Calculated properties

| Formula | System | Method | Remark | Initial-state zinc 1s core-electron binding energy minus its mean value in the film without defects [eV] | ΔE_B(Zn 1s, initial state) with respect to the same site in the defect-free cell [eV] |
|---|---|---|---|---|---|
| amorphous indium gallium zinc oxide with an atomic ratio of In:Ga:Zn = 1:1:4 | Zn atom (bonded to 4 O; 2.80 Å from the defect) at interstitial H (charge +1; as a hydroxyl; nearest metals Zn at 2.4 Å, Zn at 2.4 Å, Zn at 2.5 Å, Zn at 2.7 Å and Zn at 2.8 Å) | r²SCAN | not checked against measurements; a learned potential made the glass; without the cell's charged background, about 0.2 eV higher per unit of positive charge; with the core hole its sign may differ | -0.31 | -0.13 |
| amorphous Ga-Zn oxide (Ga:Zn = 1:2) | Zn atom (bonded to 4 O; 3.47 Å from the defect) at interstitial H (charge +1; as a hydroxyl; nearest metals Zn at 2.5 Å, Zn at 2.5 Å, Zn at 2.7 Å, Zn at 2.9 Å and Zn at 3.2 Å) | r²SCAN | not checked against measurements; a learned potential made the glass; includes a lasting rearrangement of the glass; without the cell's charged background, about 0.2 eV higher per unit of positive charge; with the core hole its sign may differ | -0.14 | -0.04 |
| amorphous indium gallium zinc oxide with an atomic ratio of In:Ga:Zn = 3:1:2 | Zn atom (bonded to 4 O; 2.97 Å from the defect) at an O vacancy holding one H (charge +1; as H on metal; the missing O was bonded to 1 In, 1 Ga and 2 Zn; nearest metals Ga at 1.7 Å, In at 2.2 Å, Zn at 2.9 Å, Zn at 3.0 Å and Zn at 3.0 Å) | r²SCAN | not checked against measurements; a learned potential made the glass; includes a lasting rearrangement of the glass; without the cell's charged background, about 0.2 eV higher per unit of positive charge; with the core hole its sign may differ | 0.10 | 0.30 |
| a-InGaZnO4 at a low density of 5.24 g/cm³ | Zn atom (bonded to 4 O; 3.49 Å from the defect) at an O vacancy holding one H (charge -1; as H on metal; the missing O was bonded to 1 Ga and 2 Zn; nearest metals Zn at 1.3 Å, Zn at 1.6 Å, Ga at 1.7 Å, In at 3.1 Å and Zn at 3.5 Å) | r²SCAN | not checked against measurements; a learned potential made the glass; metals trap two of the electrons, and in HSE06 such forms are almost never as stable as charge +1; without the cell's charged background, about 0.2 eV higher per unit of positive charge; with the core hole its sign may differ | -0.26 | 0.04 |